Computed values

## boron nitride (BN), PKA on the B sublattice, hexagonal BN structure, bonded to 3 N, 192-atom cell at 0 K, at r2SCAN+rVV10's lattice, kicked about 3° off [10-10], 59° from pointing at a bonded neighbour, on a line that passes 0.1 Å from the N atom 2.9 Å ahead
r²SCAN molecular dynamics results
greatest kinetic energy of any other atom (after a recoil of 11.9 eV): 2.2 eV
greatest kinetic energy of any other atom (after a recoil of 14.3 eV): 1.9 eV
greatest kinetic energy of any other atom (after a recoil of 17.2 eV): 1.7 eV
greatest kinetic energy of any other atom (after a recoil of 20.6 eV): 2.1 eV
greatest kinetic energy of any other atom (after a recoil of 24.8 eV): 3.9 eV
greatest kinetic energy of any other atom (after a recoil of 29.7 eV): 6.4 eV

## molybdenum disulphide (MoS$_{2}$), PKA on the S sublattice, 2H phase, Mo coordination 3, 150 atoms, 0 K, r2SCAN+rVV10 a and c, recoil ~3° from the direction opposite one bond, 98° from the nearest bond, polar angle 133° from c, impact parameter 0.2 Å relative to the S atom 4.8 Å ahead
r²SCAN molecular dynamics results
greatest kinetic energy of any other atom (after a recoil of 6.91 eV): 1.0 eV
greatest kinetic energy of any other atom (after a recoil of 8.29 eV): 2.4 eV
greatest kinetic energy of any other atom (after a recoil of 9.09 eV): 0.3 eV
greatest kinetic energy of any other atom (after a recoil of 9.95 eV): 0.6 eV